Computed values

At the DFT (LDA) level, Ba₂Sr₄MgIn (space group P4mm, No. 99) (remark: doubtful: it includes the strain energy of another functional's geometry) shows an excess enthalpy over a mechanical mixture of P4mm BaSr₂Mg and P4mm BaSr₂In of -9.454 meV atom⁻¹. At the DFT (PBEsol) level, Ba₄Sr₈Mg₃In (space group I4mm, No. 107) (remark: doubtful) shows an excess enthalpy over a mechanical mixture of P4mm BaSr₂Mg and P4mm BaSr₂In of -5.193 meV atom⁻¹.